Calculated properties

trigonal PbTc2O3F6 (P-3m1) was studied in r2SCAN meta-GGA, where its saturation magnetization equals 0.038 T and its spin polarization P at the Fermi energy equals 1 %.

Within r2SCAN+U, rhombohedral Na2LiPuCl6 (R3) is found to have a saturation magnetization of 0.23 T.

tetragonal ScMgRu4Ga2 (P4/mmm) was studied in r2SCAN meta-GGA, where its saturation magnetization equals 0.18 T and its spin polarization P at the Fermi energy equals -37 %.

tetragonal V4Mo3Cr (P4/mmm) was studied in r2SCAN meta-GGA, where its saturation magnetization equals 0.036 T and its spin polarization P at the Fermi energy equals -13 %.